DFT results

rock-salt MgO with 4 Ba for Mg in 16 formula units, one quasi-random cell, stress-free, space group P1, pseudocubic axes a ≤ b ≤ c by PBEsol on r2SCAN+rVV10 geometries (remark: not checked against measurements; the rock-salt cell is probably only metastable; the rock-salt cell is partly reconstructed) → ⟨Z*bb⟩ of Ba 2.35 e, ⟨Z*cc⟩ of Ba 2.89 e
Sn in place of one Si atom 5.3 Å below the Si-terminated ZrSi2(021) surface, axes c < a < b by r2SCAN+rVV10 on rescaled rev-vdW-DF2 geometries (remark: the same calculation in rev-vdW-DF2 missed its lab check on pure metals; not fully relaxed) → E_sub (Sn replacing Si, solid α-Sn and solid Si references) 0.60 eV
reaction Ru(PhEt)(chd)* + O* → Ru(cyclo[CH2CHCHCHCHCH])(PhEt)* + OH* on Ru(10-15) precovered with 5.9 O per nm², 1.69 nm² cell, PhEt: ethylbenzene, chd: 1,3-cyclohexadiene by harmonic transition-state theory on rev-vdW-DF2 (remark: this method missed its lab check on clean surfaces' barriers; a bond is so stretched that an adsorbate may be little more than its pieces; the layer rearranges into a higher form than its reference, and a lower one may exist; the barrier may be far too high, as the path may not begin at the reactant's lowest pose; the search may have missed a lower arrangement of the layer; a lower path, on which other bonds change too, may exist; only an estimate, as no saddle converged; may be too fast, as any rise to the separated fragments isn't counted) → log10 of the forward reaction rate per site in s⁻¹ at unit coverages and 200 °C 1.2, log10 of the forward reaction rate per site in s⁻¹ at unit coverages and 300 °C 3.4, log10 of the forward reaction rate per site in s⁻¹ at unit coverages and 400 °C 5.0
cubic MgZn₇Se₈ in #216, substitutional Ga impurity at the Mg site (GaMg), an ordered alloy, with the pure elements as reservoirs by DFT-HSE06 (remark: not checked against measurements) → defect formation enthalpy with the Fermi energy at midgap 1.18 eV, lowest-formation-energy charge state at midgap 1 e, E_f(q = +1, EF = E_VBM) -0.07 eV
amorphous InGaO_x (In/Ga = 1/1), O atom (bonded to 2 In and 2 Ga at 1.84 to 2.53 Å), defect-free, quenched sample 7 by r2SCAN with semicore states (remark: such values missed their lab check; a learned potential made the glass) → ¹⁷O QCC (C_Q) -3.68 MHz
MoC in P-6m2, Y migration by the vacancy mechanism, on Mo's site, paired with a vacancy of Mo, rich limits set by the pure elements or spontaneous vacancies, ignoring other compounds by RPBE on r2SCAN geometries (remark: the same calculation in r2SCAN missed its lab check; diffusion in real samples may be far faster) → Ea for diffusion, equilibrium cv, Mo-rich 7.79 eV, Ea for diffusion, equilibrium cv, C-rich 7.43 eV
As-terminated In₀.₅Ga₀.₅As(001)/Al₂O₃ heterostructure, As dangling bond (backed by one As, one Ga and one In) with S in place of the As (charge 0; 1.3 Å into the In0.5Ga0.5As from the interface; nearest its centre are S at 0.0 Å, As at 2.4 Å and Ga at 2.5 Å) in a stack by PBEsol on HSE06 geometries (remark: atoms' shifts narrowly missed their lab check; one small model of the interface; the alloy is an ordered stand-in) → change in initial-state O 1s binding energy caused by the defect at one atom 4.0 Å from its centre -0.04 eV, change in initial-state Ga 2p binding energy caused by the defect at one atom 4.1 Å from its centre 0.00 eV, defect-induced ΔEB(As 3d) (initial state, averaged over 2 atoms 4.2 Å from the defect center) 0.00 eV, change in initial-state Al 2p binding energy caused by the defect at one atom 4.2 Å from its centre -0.02 eV, change in initial-state In 3d binding energy caused by the defect at one atom 4.2 Å from its centre -0.01 eV, defect-induced ΔEB(O 1s) (initial state, averaged over 2 atoms 4.3 Å from the defect center) -0.06 eV
5-fold site on the GaF₃(011̄2) surface, reaction GaH3* → Ga vacancy + GaH3(g) at a top Ga atom (originally bonded to 5 F), 2.01 nm² cell by rev-vdW-DF2//r2SCAN+rVV10 (remark: not checked against measurements; a state may be metastable) → E_des of the etch product 2.15 eV
zinc-blende InP in #216, substitutional C impurity at the In site (CIn), charge -1, C relaxed off the site, no free-carrier scattering, 1e20 defects/cm³ by r2SCAN + T-matrix and Boltzmann transport (remark: this method missed its lab check on dopants that give free carriers; the defect's scattering is probably a little low; rough, as its electronic state depends on the k-points) → mean defect scattering rate of 0.5 THz phonons 0.12 ns⁻¹, mean defect scattering rate of 1 THz phonons 3.2 ns⁻¹, mean defect scattering rate of 1.5 THz phonons 47 ns⁻¹, mean defect scattering rate of 2 THz phonons 78 ns⁻¹, mean defect scattering rate of 3 THz phonons 140 ns⁻¹
(101) surface of α-cristobalite SiO₂ with a single-silanol density of 4.9 nm⁻², O atom (in C4H11HfO3; bonded to C and Hf; one of 2 alike) of the adsorbed product of the step O-Hf(OEt)3* + H2O → O-Hf(OH)(OEt)2* + EtOH (earlier: Hf(OEt)4 monomer binds at O-H and loses OEt as EtOH), coverage 0.61 per nm² by HSE06 ΔSCF on r2SCAN+rVV10 geometries (remark: not checked against measurements; the product may have lower forms) → core-level O 1s binding-energy shift (relative to O bonded to C and Hf in gaseous Hf(OEt)4, a mean over 4 such atoms) 0.38 eV
V_O in a-In-Sn-Zn-O (In:Sn:Zn = 4:1:1), mean over 4 sites with 3 In + 1 Zn around the O site, Fermi level at the conduction band minimum, against ½O2 by DFT-HSE06 (remark: a learned potential made the glass; not checked against measurements) → formation energy at charge +2 1.47 eV
Mg occupying Si sites at the (131) twin plane in C54 TiSi₂, 1.37 solute atoms per nm², with a the shortest axis and c the longest by DFT-r2SCAN (remark: not checked against measurements) → most-stable-site segregation energy, bulk TiSi₂ same-site reference, negative when bound -0.70 eV
self-trapped holes (a peroxide at charge +2) in amorphous In-Ga oxide (In:Ga = 1:5), on atoms within a few Å of an O site at the top of the valence band, originally bonded to Ga at 1.85 Å, Ga at 1.90 Å, In at 2.23 Å by HSE06 (relaxed in HSE06) (remark: a learned potential made the glass; not checked against measurements, and a related check on crystals missed; one site in one model) → effective correlation energy U_eff -0.58 eV
C on O's site with added H near the interface of amorphous SiO2 on amorphous InGaZnO4, 2.5 Å into the amorphous InGaZnO4 from interface 2 by DFT-r2SCAN (remark: one site in one model; includes a wider rearrangement of the stack; an unsure charge correction; the passivant doesn't stay bonded at the defect; not checked against measurements) → binding energy of H relative to a free H atom (positive if bound), Fermi level at the VBM of amorphous InGaZnO₄ 5.16 eV, binding energy with respect to atomic H (positive = exothermic binding) at EF = EV + Eg/2 of amorphous InGaZnO₄ 4.41 eV
wurtzite AlN in P63mc, B on Al's site next to Si on Al's site, charge -1, atom: Si with 4 N at 1.68 to 1.80 Å, part of the defect by HSE06 ΔSCF on r2SCAN geometries (remark: such values missed their lab check; the frozen core may make Si's shifts 10 to 20% too large) → ΔEB(Si 2p) relative to Si_Al (q = +1) -1.44 eV
monoclinic ZrO2 in P21/c, Ca on Zr's site next to Nb on Zr's site, charge -1, atom: Nb with 7 O at 1.85 to 2.27 Å, part of the defect by r2SCAN ΔSCF (remark: such values missed their lab check, which had only other elements) → ΔEB(Nb 3d) relative to Nb_Zr (q = +1) -0.50 eV, Nb 3d initial-state CLS vs. Nb_Zr (q = +1) -0.55 eV, Nb 3d XPS shift due to final-state effects (referenced to niobium substituting for zirconium in the +1 charge state) 0.05 eV
ferroelectric Pca2_1 Hf₀.₅Zr₀.₅O₂(001) film sandwiched between Ti-terminated TiN(111) electrodes under short-circuit conditions, 8 cation planes thick, ordered alloy, rock-salt TiN strained to fit the film, single domain, polarization counted from cubic fluorite, with Ga in place of all the outermost cations and 1/2 O removed for each outermost cation at its top interface, polarized away from the top interface by spin-polarized r2SCAN+rVV10 on geometries relaxed without spin (remark: the same calculation in HSE06 missed its lab check; an interface reacted; the film became distorted at an interface) → electron Schottky barrier height with polarization pointing away from the interface 2.14 eV, Schottky barrier for electrons ΦBn (P toward the contact) 0.37 eV, hole SBH at the interface on the tail side of the polarization vector 2.49 eV, hole barrier height for polarization directed toward the interface 4.27 eV
the aqueous equilibrium [TiO(OH)4]²⁻ + C6H6O3 ⇌ [TiO(C6H5O3)(OH)3]²⁻ + H2O, ligand, in any protonation state: maltolate by r2SCAN-D4/SMD//B3LYP-D4 with no outer waters (remark: not checked against measurements, and ωB97M-V/SMD's mean absolute error on binding constants is 9.3 log units) → log Keq at 25 °C 6.4
cubic AlSb in #216, O_Sb at the (111) intrinsic stacking fault, charge +1, relative to its site in the bulk on the polar fault's lower-energy side by PBEsol on rescaled r2SCAN geometries (VASP) (remark: not checked against measurements; uncertain by about 0.005 eV from the potential step across the fault) → relative defect energy ΔE at a hexagonal (h) site 0.5 Å from the fault mid-plane towards the anion-polar face -0.039 eV, site energy ΔE in a hexagonal (h) stacking environment, 3.1 Å from the centre of the planar defect towards the cation-terminated face -0.049 eV
amorphous Ga-Zn oxide (Ga:Zn = 5:1), O atom (bonded to 3 Ga; 3.52 Å from the defect) at interstitial H (charge -1; as a hydroxyl; nearest metals Ga at 2.5 Å, Zn at 2.6 Å, Ga at 2.7 Å, Zn at 2.8 Å and Ga at 3.0 Å) by DFT-r2SCAN (remark: not checked against measurements; a learned potential made the glass; metals trap two of the electrons; without the cell's charged background, about 0.2 eV higher per unit of positive charge; with the core hole its sign may differ) → initial-state contribution to the O 1s binding energy shift from the average over O atoms in the defect-free film -0.56 eV, initial-state O 1s core-level binding energy shift relative to the same atom in the defect-free structure 0.02 eV
interstitial B near the interface of HfO2/SiO2 on Si(001) (model 2), 0.0 Å into the amorphous SiO2 from interface 3, the second interface of SiO2 with HfO2, bonded to 2 O at charge +3, bonded to 2 Hf + 1 O at charge -1 by DFT-HSE06 (remark: one site in one model; the defect moves or rebonds away from this site; its depth differs with its charge) → integrated spin density in charge state +1 0.00 Bohr magnetons, nearest-neighbour distance of the B atom (B–O), q = +1 1.363 Å, IAO charge on the boron atom (q = +1) 0.66 e
HfZrO₄ in #7, substitutional La impurity at the Zr site complexed with a substitutional F impurity at the O site (LaZr–FO), polar orthorhombic phase, Hf and Zr in alternate (001) planes, charge +1, spin 1/2, on the O site with 2 Hf and 1 Zr at a mean 2.11 Å, about C1 symmetry, nucleus: La with 7 O at 2.29 to 2.94 Å and 1 F at 2.47 Å, part of the defect, 2.32 Å from the atom with the most spin by r2SCAN on HSE06 geometries (remark: a lower, rearranged state exists; the isotropic part lacks core polarization) → A_iso(¹³⁹La) 114 MHz, anisotropic ¹³⁹La hyperfine coupling constant b (A∥ = a + 2b) 51.6 MHz
amorphous In-Ga-Zn oxide (In:Ga:Zn = 10:1:1), In atom (bonded to 6 O; to 5 O without the defect; 4.00 Å from the defect) at an O vacancy holding two H (charge 0; as two H on metals; the missing O was bonded to 3 In and 1 Ga; nearest metals Ga at 1.8 Å, In at 2.3 Å, In at 2.4 Å, In at 2.5 Å and In at 3.6 Å) by LAK on r2SCAN geometries (remark: such values missed their lab check, which had only other elements; a learned potential made the glass; includes a lasting rearrangement of the glass) → C_Q (e²qQ/h) of ¹¹⁵In 112 MHz
cubic BAs in #216, under a constant hydrostatic pressure of 8 GPa, in tension along [100], other stresses relaxed, stress and strain counted from the hydrostatic state by DFT-r2SCAN → lateral strain ε_lat normal to the plane containing the load axis and [010] at 15% longitudinal tensile strain -2.0 %, lateral strain ε_lat normal to the plane containing the load axis and [010] at 17.5% longitudinal tensile strain -2.1 %, lateral strain ε_lat normal to the plane containing the load axis and [010] at 20% longitudinal tensile strain -2.2 %, lateral strain ε_lat normal to the plane containing the load axis and [010] at 22.5% longitudinal tensile strain -2.3 %, lateral strain ε_lat normal to the plane containing the load axis and [010] at 25% longitudinal tensile strain -2.3 %, lateral strain ε_lat normal to the plane containing the load axis and [010] at 27.5% longitudinal tensile strain -2.4 %